Q: What does PET-OMAD-S (machine-learned potential) give for In7AlAs8 (No. 25) (+1.5% biaxial strain in the (001) plane)?
A: The E_strain is 2.763 meV atom⁻¹ and the avg. in-plane stress (+ = tension) is 1.051 GPa.

Q: What does MACE-MPA-0 (machine-learned potential) give for Sc4TiN4P (No. 8) (-3% biaxial strain in the (100) plane)?
A: The E_strain is 24.26 meV atom⁻¹ and the avg. in-plane stress (+ = tension) is -11.21 GPa.